PBEsol predicts that the (100) surface of Ti6CN2O3 (space group C2/m) (12.8 Å film) has a workfunction of 2.4 eV.
optB86b-vdW predicts that a 2D sheet of SnVS4 (space group Pmn2_1, no. 31) (2-layer stack) (remark: doubtful: the cells may differ in a second way, such as a distortion that only some of them made, so their differences needn't come from the stated change) has a workfunction of 6.2 eV.
r2SCAN+rVV10 gives the (110) surface of PtMgLiSb (space group F-43m, no. 216) (6.9 Å slab) a workfunction of 2.5 eV.
r2SCAN gives the (10-10) surface of CrV2B6 (space group P6/mmm, no. 191) (8.9 Å slab) (remark: doubtful) a workfunction of 5.3 eV.
vdW-DF-C09 predicts that a (001)-oriented film of Pd4PtRh (thickness t ≈ 13 Å (ordered-cell indices)) has a workfunction of 4.9 eV.
HSE06 predicts that the (110) surface of GaNiFeMn (space group F-43m, no. 216) (4.0 Å slab) has a workfunction of 4.1 eV.
BEEF-vdW predicts that the (001) surface of Ga2RhMg3 (space group Immm, no. 71) (7.7 Å slab) has a workfunction of 3.8 eV.
PBEsol predicts that the (100) surface of Bi3La (space group I4/mmm, no. 139) (11.8 Å slab) has a workfunction of 3.8 eV.
LDA gives the (110) surface of NbW2Mo4 (space group Fmmm) (5.1 Å film) a workfunction of 4.0 eV.
vdW-DF-cx gives the (010) surface of CuNiLaCa (space group Amm2, no. 38) (5.9 Å slab) a workfunction of 2.5 eV.
LDA predicts that the V_Ag^{×} defect in a sheet of AgBSe2 (32-atom simulation cell) has a workfunction of 5.6 eV.
r2SCAN predicts that the (100) surface of Rh2ThB2C (space group I4/mmm, no. 139) (3.8 Å slab) has a workfunction of 4.1 eV.
vdW-DF-C09 predicts that the (010) surface of MgPd3P (space group P21/m) (7.8 Å film) has a workfunction of 4.4 eV.
PBEsol gives the (10-11) surface of Bi (space group P63/mmc) (7.7 Å film) a workfunction of 4.3 eV. Experiment gives Bi (rhombohedral, R-3m) a work function of 4.34 eV.
PBEsol predicts that the (11-20) surface of Cu5Co3 (space group R-3m, no. 166) (4.9 Å slab) has a workfunction of 4.5 eV.
HISS predicts that the (100) surface of SnAg5 (space group C2/m, no. 12) (9.5 Å slab) has a workfunction of 4.5 eV.
r2SCAN+SOC predicts that the (100) surface of TiHf2N3 (space group P2_1/m, no. 11) (16.2 Å slab) has a workfunction of 3.9 eV.
PBEsol gives the (100) surface of BiSb3Te6 (space group Imm2) (8.7 Å film) a workfunction of 4.4 eV.
r2SCAN gives the (11-20) surface of Au3Ag (space group P-6m2) (5.7 Å film) a workfunction of 4.8 eV.
WC predicts that a (11-20)-oriented film of AlCu2Ba (thickness t ≈ 13 Å (ordered-cell indices)) has a workfunction of 2.6 eV.
LDA predicts that the (311) surface of body-centered cubic Ta (6.4 Å slab) has a workfunction of 4.2 eV. In the lab, Ta (bcc, Im-3m) shows a work function of 4.25 eV (thermal work function).
MS-PBEl predicts that the (11-20) surface of Ag2AuPt (space group P-6m2, no. 187) (8.4 Å slab) has a workfunction of 4.4 eV.
HSE06 predicts that the (010) surface of NiTaHfSi2 (space group C2/m, no. 12) (3.8 Å slab) has a workfunction of 4.4 eV.
LDA predicts that the (11-20) surface of SrLaIn (space group P63/mmc) (11.2 Å film) has a workfunction of 3.3 eV.